When Mg3Sc2Ru (P4/mmm, tetragonal) is calculated with DFT-r2SCAN, the bulk resistivity × MFP, c direction is 12.34 10⁻¹⁶ Ω m².

When BaCa4Mg (P4/mmm, tetragonal) is calculated with DFT-r2SCAN, the bulk resistivity × MFP, c direction is 23.24 10⁻¹⁶ Ω m².

We ran DFT-PBEsol on ScZrRuAu (P4mm, tetragonal) (lattice parameters set to ScZrRuRh values) and found that its bulk resistivity × MFP, c direction is 9.359 10⁻¹⁶ Ω m².

We ran DFT-r2SCAN on Mg2LaInSi (I4mm) and found that its bulk resistivity × MFP, c direction is 12.55 10⁻¹⁶ Ω m².

We ran DFT-r2SCAN on V3Pd2 (I4/mmm, tetragonal) and found that its bulk resistivity × MFP, c direction is 20.38 10⁻¹⁶ Ω m².

When Y3Mg2In (P4/mmm, tetragonal) (lattice parameters set to Y3Ag2In values) is calculated with DFT-r2SCAN, the bulk resistivity × MFP, c direction is 20.68 10⁻¹⁶ Ω m².

We ran DFT-PBEsol on MoRu2 (P63/mmc, hexagonal) and found that its bulk resistivity × MFP, c direction is 6.881 10⁻¹⁶ Ω m².

We ran DFT-r2SCAN on ZrZn2 (P63/mmc, hexagonal) and found that its bulk resistivity × MFP, c direction is 29.26 10⁻¹⁶ Ω m².

When LaGe2 (I41/amd, tetragonal) (lattice parameters set to LaSi2 values) is calculated with DFT-r2SCAN, the bulk resistivity × MFP, c direction is 16.62 10⁻¹⁶ Ω m².

When TaNi2Si2 (I4/mmm) (on the lattice of HfNi2Si2) is calculated with DFT-r2SCAN, the bulk resistivity × MFP, c direction is 14.56 10⁻¹⁶ Ω m².

When WZrGe2 (P-6m2, hexagonal) (lattice parameters set to WTiGe2 values) is calculated with DFT-r2SCAN, the bulk resistivity × MFP, c direction is 24.79 10⁻¹⁶ Ω m².

When SrPtSb (P63/mmc, hexagonal) is calculated with DFT-PBEsol, the bulk resistivity × MFP, c direction is 37.48 10⁻¹⁶ Ω m².

When MgScY (I4mm, tetragonal) is calculated with DFT-PBEsol, the bulk resistivity × MFP, c direction is 27.31 10⁻¹⁶ Ω m².

When MoGe (P4/nmm, tetragonal) is calculated with DFT-PBEsol, the bulk resistivity × MFP, c direction is 27.90 10⁻¹⁶ Ω m².

We ran DFT-PBEsol on ZnZr3Ti2 (P4/mmm, tetragonal) (lattice parameters set to MgZr3Ti2 values) and found that its bulk resistivity × MFP, c direction is 23.86 10⁻¹⁶ Ω m².

We ran DFT-PBEsol on Ta2NbC2Si (I4mm, tetragonal) (lattice parameters set to Ta2VC2Si values) and found that its bulk resistivity × MFP, c direction is 457.0 10⁻¹⁶ Ω m².

When Nb2Pd (P4/nmm, tetragonal) (lattice parameters set to V2Pd values) is calculated with DFT-PBEsol, the bulk resistivity × MFP, c direction is 9.697 10⁻¹⁶ Ω m².

When MgAl5 (P-6m2, hexagonal) is calculated with DFT-PBEsol, the bulk resistivity × MFP, c direction is 7.332 10⁻¹⁶ Ω m².

We ran DFT-r2SCAN on AgInAu2Sn2 (R3m, rhombohedral) and found that its bulk resistivity × MFP, c direction is 15.18 10⁻¹⁶ Ω m².

When Ru5Cu (P-6m2, hexagonal) is calculated with DFT-r2SCAN, the bulk resistivity × MFP, c direction is 10.86 10⁻¹⁶ Ω m².

When Y2S (P63mc, hexagonal) (lattice parameters set to Sc2S values) is calculated with DFT-PBEsol, the bulk resistivity × MFP, c direction is 45.96 10⁻¹⁶ Ω m².

When W3IrPt2 (P4/mmm) is calculated with DFT-PBEsol, the bulk resistivity × MFP, c direction is 17.38 10⁻¹⁶ Ω m², the Poisson's ratio (Voigt–Reuss–Hill average) is 0.279, the isotropic aggregate VP is 5.208 km/s, the shear sound speed (polycrystalline) is 2.885 km/s and the Debye temperature from elastic wave velocities is 388.2 K.

We ran DFT-r2SCAN on LaPd2Ag3 (P6/mmm, hexagonal) and found that its bulk resistivity × MFP, c direction is 16.62 10⁻¹⁶ Ω m².

We ran DFT-r2SCAN on AgSb (I41/amd, tetragonal) and found that its bulk resistivity × MFP, c direction is 8.123 10⁻¹⁶ Ω m².

We ran DFT-PBEsol on Sc2Cu2C (R-3m) (on the lattice of Sc2Ag2C) and found that its bulk resistivity × MFP, c direction is 40.92 10⁻¹⁶ Ω m².

When Hf3TaPd2 (P4mm, tetragonal) (lattice parameters set to Hf3ZrPd2 values) is calculated with DFT-PBEsol, the bulk resistivity × MFP, c direction is 33.48 10⁻¹⁶ Ω m².

We ran DFT-PBEsol on Sc2Se (P63/mmc) and found that its bulk resistivity × MFP, c direction is 10.64 10⁻¹⁶ Ω m².

We ran DFT-PBEsol on Sr2Pd (I4/mmm, tetragonal) and found that its bulk resistivity × MFP, c direction is 21.81 10⁻¹⁶ Ω m², its Poisson's ratio (Voigt–Reuss–Hill average) is 0.279, its isotropic aggregate VP is 2.967 km/s, its shear sound speed (polycrystalline) is 1.643 km/s and its Debye temperature from elastic wave velocities is 170.0 K.

When Ti4Mo (R-3m, rhombohedral) is calculated with DFT-PBEsol, the bulk resistivity × MFP, c direction is 11.52 10⁻¹⁶ Ω m².

When ZrTiAu (I4mm, tetragonal) (lattice parameters set to ZrTiPd values) is calculated with DFT-PBEsol, the bulk resistivity × MFP, c direction is 18.46 10⁻¹⁶ Ω m².

When SrScPt2Ga2 (P-3m1) is calculated with DFT-r2SCAN, the bulk resistivity × MFP, c direction is 32.18 10⁻¹⁶ Ω m².

When AgCuAl2 (R3m, rhombohedral) is calculated with AM05, the bulk resistivity × MFP, c direction is 11.28 10⁻¹⁶ Ω m².